First-principles data

Calculations on Nb2Mo8Mn in C2/m with DFT (r2SCAN) yield a Drude plasma frequency of 4.22 eV, an RMS Fermi velocity of 4.03 ×10⁵ m/s, a λ × ρ_0 of 12.4 ×10⁻¹⁶ Ω m², a lowest free-carrier plasma energy of 3.76 eV, a max. plasma freq. of 4.91 eV and a product of resistivity and electron mean free path along the most favourable axis of 9.48 ×10⁻¹⁶ Ω m².
With DFT (r2SCAN), we obtain for rhombohedral intermetallic PdPtCu2 in R3m, no. 160 a Drude plasma frequency of 6.61 eV, an RMS Fermi velocity of 7.37 ×10⁵ m/s, a λ × ρ_0 of 8.62 ×10⁻¹⁶ Ω m², a lowest free-carrier plasma energy of 4.90 eV, a max. plasma freq. of 7.31 eV and a product of resistivity and electron mean free path along the most favourable axis of 7.01 ×10⁻¹⁶ Ω m².
Calculations on monoclinic intermetallic Y2Ni2Zn3 in C2/m, no. 12 with DFT (r2SCAN) yield a Drude plasma frequency of 3.94 eV, an RMS Fermi velocity of 4.54 ×10⁵ m/s, a λ × ρ_0 of 15.5 ×10⁻¹⁶ Ω m², a lowest free-carrier plasma energy of 3.04 eV, a max. plasma freq. of 4.74 eV and a product of resistivity and electron mean free path along the most favourable axis of 11.4 ×10⁻¹⁶ Ω m².
With DFT (r2SCAN), we obtain for tetragonal yttrium tetraboride in P4/mbm, no. 127 a Drude plasma frequency of 3.33 eV, an RMS Fermi velocity of 6.63 ×10⁵ m/s, a λ × ρ_0 of 31.0 ×10⁻¹⁶ Ω m², a lowest free-carrier plasma energy of 2.92 eV, a max. plasma freq. of 4.04 eV and a product of resistivity and electron mean free path along the most favourable axis of 21.3 ×10⁻¹⁶ Ω m².
With r²SCAN+rVV10, we obtain for orthorhombic barium palladium sulfide Ba2PdS3 in Immm, no. 71 a Drude plasma frequency of 1.43 eV, an RMS Fermi velocity of 2.47 ×10⁵ m/s, a λ × ρ_0 of 80.9 ×10⁻¹⁶ Ω m², a lowest free-carrier plasma energy of 0.46 eV, a max. plasma freq. of 2.36 eV and a product of resistivity and electron mean free path along the most favourable axis of 33.0 ×10⁻¹⁶ Ω m².
With DFT (r2SCAN), we obtain for tetragonal intermetallic MnFePt6 in P4/mmm, no. 123 a Drude plasma frequency of 5.60 eV, an RMS Fermi velocity of 5.41 ×10⁵ m/s, a λ × ρ_0 of 9.79 ×10⁻¹⁶ Ω m², a lowest free-carrier plasma energy of 5.42 eV, a max. plasma freq. of 5.69 eV and a product of resistivity and electron mean free path along the most favourable axis of 9.42 ×10⁻¹⁶ Ω m².
Calculations on orthorhombic intermetallic RhCu3Al6 in Pnnm, no. 58 with DFT (r2SCAN) yield a Drude plasma frequency of 5.76 eV, an RMS Fermi velocity of 9.16 ×10⁵ m/s, a λ × ρ_0 of 14.0 ×10⁻¹⁶ Ω m², a lowest free-carrier plasma energy of 4.97 eV, a max. plasma freq. of 6.36 eV and a product of resistivity and electron mean free path along the most favourable axis of 11.5 ×10⁻¹⁶ Ω m².
With DFT (r2SCAN), we obtain for monoclinic Sc6CS2 in P2_1/c, no. 14 a Drude plasma frequency of 1.75 eV, an RMS Fermi velocity of 1.68 ×10⁵ m/s, a λ × ρ_0 of 29.1 ×10⁻¹⁶ Ω m², a lowest free-carrier plasma energy of 1.44 eV, a max. plasma freq. of 1.92 eV and a product of resistivity and electron mean free path along the most favourable axis of 24.8 ×10⁻¹⁶ Ω m².